DFT results

Within DFT (PBE), Ti3Ta5C4 in P3m1 (uniaxial strain ε = -1.5% along [0001]) (remark: doubtful: the average over energy may be far from the value at the Fermi level itself, and can even change the other way) is found to have a density of electronic states g(E) within roughly 0.4 eV on either side of the Fermi level of 0.616 states/eV per atom.